First-principles data

r²SCAN gives MgV2S6 (space group C2/m) (-3% biaxial strain in the (001) plane) a lattice constant a of 11.44 Å, a lattice constant b of 4.068 Å, a lattice constant c of 8.705 Å, a density of 2.640 g/cm³, a mean distance to the nearest neighbour of 2.185 Å and a shortest distance from S to its first shell of neighbours of 2.058 Å.
rSCAN predicts that magnesium indium telluride (MgIn2Te4) (space group P-42m, No. 111) (remark: doubtful: it includes the strain energy of another functional's geometry) has an energy of formation of -0.63 eV/atom.
SevenNet-l3i5 (machine-learned potential) predicts that Sr3Ti2SnO9 (space group P-3m1, No. 164) has a bulk modulus of 158 GPa.
r2SCAN+D3(BJ) gives WMoS3Se (space group P3m1) (+1.2% uniaxial strain along [0001]) an energy relative to the unstrained cell of 0.294 meV/atom and a uniaxial stress, positive in tension of 0.592 GPa.